CaMnF6 [Fm-3m, cubic], (001) surface, 8.1 Å thick; HSE06; ionization potential 10.83 eV
Sc2S3 [Fddd, orthorhombic], (001) surface, 5.5 Å thick; r²SCAN; ionization potential 5.64 eV
Na2CN2 [C2/m, monoclinic], (100) surface, 14.2 Å thick; r²SCAN; ionization potential 4.25 eV
Ca4GeS5 [I4, tetragonal], (100) surface, 4.4 Å thick; HSE06; ionization potential 4.75 eV
Zn2SiO4 [I-42m, tetragonal], (101) surface, 8.1 Å thick; HSE12; ionization potential 8.48 eV
Bi3InSe6 [P21/m, monoclinic], (010) surface, 4.1 Å thick; r²SCAN; ionization potential 5.81 eV
Sr2CaBN3 [P4/mmm, tetragonal], (110) surface, 13.0 Å thick; HISS; ionization potential 3.06 eV
ZnSbI [Cmcm], sheet, 2 layers; rVV10; ionization potential 4.96 eV